Within DFT (PBEsol), the solute Cd on the (111) surface of Ni [Fm-3m] (unreconstructed, with the B step (close-packed, with a triangular microfacet), on the vicinal (332) surface with terraces 11.3 Å wide, one Cd per 7.3 Å of step, with Cd in place of a top-layer Ni atom in the terrace's middle) is found to have a vertical distance above the unrelaxed terrace plane of 0.70 Å and a closest Cd-Ni contact of 2.59 Å.
The Si solute atom at the (0001) surface of Ru [P6_3/mmc] (one Si adatom for each 8.1 Å of step, occupying an fcc hollow on the terrace, with the square-microfaceted close-packed A step, on a non-reconstructed (01-19) vicinal face whose terraces average 10.5 Å across and are bounded alternately by A and B steps) was studied in DFT (PBEsol), where its vertical distance above the unrelaxed terrace plane equals 1.76 Å and its closest Si-Ru contact equals 2.37 Å.
Within DFT (PBEsol), the solute Si on the (110) surface of Mo [Im-3m] (unreconstructed, with the step along [1-11], on the vicinal (5 4 -1) surface with terraces 11.5 Å wide, one Si per 8.1 Å of step, with Si as an adatom on the terrace) is found to have a vertical distance above the unrelaxed terrace plane of 1.70 Å and a closest Si-Mo contact of 2.42 Å.
Within DFT (PBEsol), H atom adsorption on the (111) surface of Cu [Fm-3m] (H adsorbed at a mid-terrace hcp site, coordinated to 3 terrace Cu atoms, on unreconstructed stepped (557) with 12.4 Å terraces and close-packed, square-microfacet A steps, one H every 7.6 Å along the step direction) is found to have a vertical distance above the unrelaxed terrace plane of 0.95 Å and a closest H-Cu contact of 1.72 Å.
Within DFT (PBEsol), the In solute atom at the (111) surface of Pd [Fm-3m] (In adatom at an hcp hollow site on the terrace, unreconstructed vicinal (557) surface, A-type steps, terrace width 13.4 Å, one In per 8.2 Å of step length) is found to have a vertical distance above the unrelaxed terrace plane of 2.14 Å and a closest In-Pd contact of 2.65 Å.
H atom adsorption on the (111) surface of Pt [Fm-3m] (H adsorbed at a mid-terrace hcp site, coordinated to 3 terrace Pt atoms, on unreconstructed stepped (557) with 13.6 Å terraces and close-packed, square-microfacet A steps, one H every 8.3 Å along the step direction) was studied in DFT (PBEsol), where its vertical distance above the unrelaxed terrace plane equals 0.99 Å and its closest H-Pt contact equals 1.85 Å.